Computed values

non-crystalline Ga2O3, one N2 molecule, at one cell's bottleneck, in a ring of 5 Ga and 5 O atoms, centred 1.68 Å from the nearest atom of the undisturbed glass, closest contact N to O 2.17 Å | r2SCAN on r2SCAN+rVV10 geometries (remark: not checked against measurements; a learned potential made the glass; for the intact gas, which may also react with the glass; a lower path may be missing) | barrier to permeation (highest point of the easiest path through the glass, relative to the free gas): 4.70 eV | barrier to diffusion (highest point of the easiest path through the glass, relative to the lowest site): 3.55 eV
non-crystalline Nb2O5, one Kr atom, at one cell's bottleneck, in a ring of 5 Nb and 5 O atoms, centred 1.97 Å from the nearest atom of the undisturbed glass, closest contact Kr to O 2.53 Å | r2SCAN+rVV10 (remark: not checked against measurements; a learned potential made the glass; bonds of the glass change; one of the path's saddles is unconfirmed, so the barrier may be too low) | barrier to permeation (highest point of the easiest path through the glass, relative to the free gas): 3.76 eV | barrier to diffusion (highest point of the easiest path through the glass, relative to the lowest site): 3.46 eV | zero-point correction to the barrier to permeation: 0.03 eV